| compound | symmetry | theory | bulk modulus [GPa] |
|---|---|---|---|
| orthorhombic BeZn2SSe2 | Imm2, #44 | PET-OMAD-S (machine-learned potential) | 71 |
| CsSbF4 | C2 | r²SCAN | 18 |